Calculated properties

Within r2SCAN-D4//PBE0-D3(BJ), the gas-phase reaction Al(acac)Cl2 → Al(CH3C(O)CHC(CH2)O)Cl2 + H (acac: acetylacetonate) (remark: not checked against measurements) is found to have a reaction enthalpy at 298 K of 370.0 kJ/mol. Within PBE0-D3(BJ), the gas-phase reaction V(NEt2)4 → VH(NEt2)3 + EtN=CHMe (remark: not checked against measurements) is found to have a reaction enthalpy at 298 K of 186.1 kJ/mol and a reaction entropy at 298 K and 1 bar of 206 J/(mol K). Within RPBE//PBE0-D3(BJ), the gas-phase reaction Cu(hfac)2 → Cu(hfac) + hfac (hfac: hexafluoroacetylacetonate) (remark: not checked against measurements) is found to have a reaction enthalpy at 298 K of 260.7 kJ/mol. the gas-phase reaction Nb(NMe2)5 + SiH4 → NbH(NMe2)4 + SiH3(NMe2) was studied in r2SCAN-D4//PBE0-D3(BJ) (remark: not checked against measurements), where its reaction enthalpy at 298 K equals 27.2 kJ/mol. the gas-phase reaction Al(iPr-amd)(CH3)2 → Al(CH3)3 + CH3CH(CH3)NCNCH(CH3)CH3 (iPr-amd: N,N'-diisopropylacetamidinate) was studied in optB88-vdW//PBE0-D3(BJ) (remark: not checked against measurements), where its reaction enthalpy at 298 K equals 252.4 kJ/mol. the reaction of Zn(CH3)2 with SiH4 to form Zn(SiH3)(CH3) and CH4 in the gas phase was studied in r2SCAN-D4//ωB97X-D3(BJ) (remark: not checked against measurements), where its reaction enthalpy at 298 K equals -39.9 kJ/mol. the gas-phase ligand exchange SiH2Cl2 + Al(N(CH3)2)3 → SiH2ClN(CH3)2 + Al(N(CH3)2)2Cl was studied in PBE0-D3(BJ)//ωB97X-D3(BJ) (remark: not checked against measurements), where its reaction enthalpy at 298 K equals -61.5 kJ/mol. Within CCSD(T)//ωB97X-D3(BJ), the formation of WHI(CO)5 from W(CO)5 and HI by gas-phase oxidative addition (remark: the same calculation in ωB97M-V missed its lab check on transition metals' reaction enthalpies) is found to have a reaction enthalpy at 298 K of -145.5 kJ/mol. Within r2SCAN-D4//PBE0-D3(BJ), the gas-phase reaction TiCp(OMe)3 + NH3 → TiCp(NH2)(OMe)2 + MeOH (remark: not checked against measurements) is found to have a reaction enthalpy at 298 K of 68.3 kJ/mol. the gas-phase reaction SiCl4 + HF → SiFCl3 + HCl was studied in CCSD(T)//PBE0-D3(BJ), where its reaction enthalpy at 298 K equals -53.8 kJ/mol. Within ωB97M-V//ωB97X-D3(BJ), the gas-phase abstraction Cu(iPr-amd) + OH → Cu(CH3CH(CH3)NC(CH3)NC(CH3)CH3) + H2O (iPr-amd: N,N'-diisopropylacetamidinate) (remark: this method missed its lab check on transition metals' reaction enthalpies) is found to have a reaction enthalpy at 298 K of -146.6 kJ/mol, a Gibbs energy of reaction at 100 °C and 1 bar of -147.7 kJ/mol, a Gibbs energy of reaction at 200 °C and 1 bar of -148.6 kJ/mol, a Gibbs energy of reaction at 300 °C and 1 bar of -149.7 kJ/mol and a Gibbs energy of reaction at 400 °C and 1 bar of -150.8 kJ/mol. Within PW6B95-D3(BJ)//ωB97X-D3(BJ), the gas-phase protolysis SiF4 + N2H4 → SiF3NHNH2 + HF is found to have a reaction enthalpy at 298 K of 68.4 kJ/mol. Within r2SCAN-D4//ωB97X-D3(BJ), the gas-phase ligand exchange MoF6 + Zn(C2H5)2 → Mo(C2H5)F5 + Zn(C2H5)F (remark: not checked against measurements) is found to have a reaction enthalpy at 298 K of 2.9 kJ/mol. Within ωB97M-V//ωB97X-D3(BJ), the gas-phase reaction SiCl(CH3)3 + SiF(OSiH3)3 → SiF(CH3)3 + SiCl(OSiH3)3 (second reactant: a molecular model of a fluoride; surface modeled: silica) (remark: not checked against measurements) is found to have a reaction enthalpy at 298 K of 11.5 kJ/mol, a Gibbs energy of reaction at 100 °C and 1 bar of 4.7 kJ/mol, a Gibbs energy of reaction at 200 °C and 1 bar of 3.4 kJ/mol, a Gibbs energy of reaction at 300 °C and 1 bar of 2.3 kJ/mol and a Gibbs energy of reaction at 400 °C and 1 bar of 1.2 kJ/mol. Within r2SCAN-D4//ωB97X-D3(BJ), the gas-phase silylation ScCl3 + SiH2Cl2 → Sc(SiHCl2)Cl2 + HCl (remark: not checked against measurements) is found to have a reaction enthalpy at 298 K of 154.4 kJ/mol. Within ωB97M-V//PBE0-D3(BJ), the gas-phase reaction Zr(iPr)(OMe)3 → ZrH(OMe)3 + propene (remark: not checked against measurements) is found to have a reaction enthalpy at 298 K of 97.2 kJ/mol, a Gibbs energy of reaction at 298 K and 1 bar of 50 kJ/mol, a Gibbs energy of reaction at 500 K and 1 bar of 16 kJ/mol and a Gibbs energy of reaction at 700 K and 1 bar of -19 kJ/mol. Within CCSD(T)//ωB97X-D3(BJ), the gas-phase addition reaction of MoO2Cl2 with BH3 giving MoH(O)(BH2O)Cl2 (remark: not checked against measurements) is found to have a reaction enthalpy at 298 K of -63.6 kJ/mol. the gas-phase reaction GeCl3(NHiPr) → GeHCl3 + HN=CMe2 was studied in r2SCAN-D4//PBE0-D3(BJ) (remark: not checked against measurements), where its reaction enthalpy at 298 K equals 100.7 kJ/mol. Within r2SCAN-D4//PBE0-D3(BJ), the gas-phase reaction AlH2F → AlH + HF (remark: not checked against measurements) is found to have a reaction enthalpy at 298 K of 321.4 kJ/mol. Within r2SCAN+rVV10//PBE0-D3(BJ), the gas-phase reaction Mo(CH2CHCH2)4 → Mo(CH2CHCH2)3 + CH2CHCH2 (remark: not checked against measurements) is found to have a reaction enthalpy at 298 K of 179.1 kJ/mol. Within RPBE//PBE0-D3(BJ), the gas-phase reaction Si(CH3)3(OCH(CH2N(CH3)2)(CH3)) → CH3N(CH3)CH2CHCH2 + Si(CH3)3(OH) (remark: not checked against measurements) is found to have a reaction enthalpy at 298 K of 11.6 kJ/mol. Within ωB97M(2)//PBE0-D3(BJ), the gas-phase reaction Al(CH2CHCH2)Cl2 → AlCl2 + CH2CHCH2 (remark: not checked against measurements) is found to have a reaction enthalpy at 298 K of 282.8 kJ/mol. the gas-phase reaction Ta(CH3)3Cl2 → Ta(CH3)Cl2 + C2H6 was studied in RPBE//PBE0-D3(BJ) (remark: not checked against measurements; a ground state's spin is unsure), where its reaction enthalpy at 298 K equals 138.2 kJ/mol. Within CCSD(T)//PBE0-D3(BJ), the gas-phase reaction TiCp(NMe2)3 + H2O → TiCp(NMe2)2(OH) + HNMe2 (remark: not checked against measurements) is found to have a reaction enthalpy at 298 K of -42.5 kJ/mol. the gas-phase protolysis Ir(EtCp)(chd) + HCOOH → Ir(HCOO)(chd) + EtCpH (EtCpH: 1-ethylcyclopentadiene, chd: 1,3-cyclohexadiene) was studied in ωB97M-V//ωB97X-D3(BJ) (remark: this method missed its lab check on transition metals' reaction enthalpies), where its reaction enthalpy at 298 K equals 125.4 kJ/mol, its Gibbs energy of reaction at 100 °C and 1 bar equals 116.8 kJ/mol, its Gibbs energy of reaction at 200 °C and 1 bar equals 114.5 kJ/mol, its Gibbs energy of reaction at 300 °C and 1 bar equals 112.3 kJ/mol and its Gibbs energy of reaction at 400 °C and 1 bar equals 110.1 kJ/mol. the gas-phase addition reaction of MoO2Cl2 with NH3 giving Mo(NH2O)(OH)Cl2 was studied in ωB97M-V//ωB97X-D3(BJ) (remark: not checked against measurements), where its reaction enthalpy at 298 K equals 163.0 kJ/mol, its Gibbs energy of reaction at 100 °C and 1 bar equals 210.8 kJ/mol, its Gibbs energy of reaction at 200 °C and 1 bar equals 223.9 kJ/mol, its Gibbs energy of reaction at 300 °C and 1 bar equals 236.9 kJ/mol and its Gibbs energy of reaction at 400 °C and 1 bar equals 249.7 kJ/mol. the gas-phase reaction Al(CH3)3 + Si(NH2)(OSiH3)3 → Al(CH3)2(NH2) + Si(CH3)(OSiH3)3 (second reactant: a molecular model of an amino group on oxide; surface modeled: silicon oxynitride) was studied in PBE0-D3(BJ)//ωB97X-D3(BJ) (remark: not checked against measurements), where its reaction enthalpy at 298 K equals -39.7 kJ/mol. Within ωB97M(2)//PBE0-D3(BJ), the gas-phase reaction SiMe2(NMe2)2 + HF → SiMeF(NMe2)2 + CH4 is found to have a reaction enthalpy at 298 K of -165.4 kJ/mol. the gas-phase reaction SEt2 → SHEt + C2H4 was studied in r2SCAN-D4//PBE0-D3(BJ) (remark: not checked against measurements), where its reaction enthalpy at 298 K equals 97.9 kJ/mol. the formation of PtH(SiH3)(CH3)2 from Pt(CH3)2 and SiH4 by gas-phase oxidative addition was studied in r2SCAN-D4//ωB97X-D3(BJ) (remark: the same calculation in ωB97M-V missed its lab check on transition metals' reaction enthalpies; a species has a lower, rearranged form; the bond is only partly broken in the product), where its reaction enthalpy at 298 K equals -97.6 kJ/mol. Within optB88-vdW//PBE0-D3(BJ), the gas-phase reaction Ru(Me-amd)2(CO)2 → Ru(Me-amd)2(CO) + CO (Me-amd: N,N'-dimethylacetamidinate) (remark: the same calculation in ωB97M-V missed its lab check) is found to have a reaction enthalpy at 298 K of 200.6 kJ/mol. Within ωB97M-V//PBE0-D3(BJ), the gas-phase reaction CH3CH(CH3)CH(CH3)CH3 → 2 CH3CHCH3 (remark: not checked against measurements) is found to have a reaction enthalpy at 298 K of 346.8 kJ/mol.